[PBEsol ΔSCF on r2SCAN geometries] m-zirconium(IV) oxide, C-La pair (C_O–La_Zr), charge -1, on the O site with 4 Zr at 2.15 to 2.27 Å, atom: C with 1 O at 1.54 Å, 3 Zr at 2.10 to 2.37 Å and 1 La at 2.48 Å, part of the defect (remark: such values missed their lab check; less sure, as charge may have moved towards the hole): ΔEB(C 1s) relative to C_i (q = +4) = -8.77 eV
[r2SCAN-D4//rev-vdW-DF2] sublimation 1/2 Nb2(C3H9NSi)2(NMe2)6(s) → NbC9H27N4Si(g) (C3H9NSi has SMILES C[Si](C)(C)[N-2]), molecular crystal, space group P-1, Z = 6 in the primitive cell, hypothetical structure based on the Ta analogue (remark: the same calculation in rev-vdW-DF2 missed its lab check on differences between like compounds): static sublimation energy without vibrational contributions = 110.0 kJ mol⁻¹, latent heat of sublimation at 298 K, estimated by subtracting 2RT from the static energy = 105.1 kJ mol⁻¹
[LAK on r2SCAN geometries] indium zinc oxide (amorphous, 1 In per 2 Zn), In atom (bonded to 5 O; 3.90 Å from the defect) at an O vacancy holding two H (charge +2; as one H on metal and a hydroxyl; the missing O was bonded to 2 In and 1 Zn; nearest metals Zn at 1.9 Å, In at 2.0 Å, In at 2.0 Å, In at 3.2 Å and Zn at 3.9 Å) (remark: such values missed their lab check, which had only other elements; a learned potential made the glass): indium-115 quadrupolar coupling C_Q = 142 MHz
[r2SCAN+rVV10] Si(OEt)4 adsorbed on bare GaN(10-10), molecular adsorption, coverage 0.55 nm⁻² (remark: partly dissociated, with a bond stretched by over 18%): q_ads (Bader, net) = 0.10 e, vacuum-level change caused by the adsorbate = -0.59 eV